Simulation summary

Calculations on rock-salt MgO with 4 Be for Mg in 16 formula units (one quasi-random cell, stress-free) with LDA (remark: not checked against measurements) yield an E − [0.75 E(rs-MgO) + 0.25 E(wz-BeO)] of 300.7 meV per formula unit.

Calculations on a (111) MgO/BeO superlattice in the rock-salt structure (alternating layers 3 and 1 cation planes thick, mechanically free) with HSE06 on r2SCAN+rVV10 geometries (remark: not checked against measurements; the rock-salt cell is probably only metastable) yield an E − [0.75 E(rs-MgO) + 0.25 E(wz-BeO)] of 257.2 meV per formula unit.